1. orthorhombic SmCrO3 (samarium orthochromite) (Pnma): r2SCAN+U with the gap of HSE06, with independent particles k (film, λ = 193 nm) 0.62, film n at 193 nm 2.64